DFT results

When AuCaGa2Rh (space group P4/nmm) is calculated with DFT-r2SCAN, the ω_p is 4.97 eV, the root-mean-square Fermi velocity is 6.19 ×10⁵ m/s, the ρ·λ is 13.3 ×10⁻¹⁶ Ω m², the lowest plasma frequency ω_p is 3.84 eV, the highest plasma frequency ω_p in any direction is 5.45 eV and the figure of merit ρλ along the optimal transport axis is 11.1 ×10⁻¹⁶ Ω m².
We ran r2SCAN+U on Cs2HgO12Pu3 (space group P-1) and found that its absolute difference between majority- and minority-spin VBM energies is 0.13 eV and its opposite-spin conduction band edge above the CBM is 0.27 eV.
We ran DFT-r2SCAN on B4Ir2Rh3Y2 (space group Fmmm) and found that its shear modulus of elasticity is 104 GPa, its Young modulus is 269 GPa, its negative ratio of transverse to axial strain is 0.29, its ρ is 10.1 g/cm^3, its K is 208 GPa and its universal anisotropy index A^U is 0.29.
When Ag2F8IrK (space group P2/m) is calculated with DFT-r2SCAN, the total magnetic moment per atom is 0.17 μ_B/atom.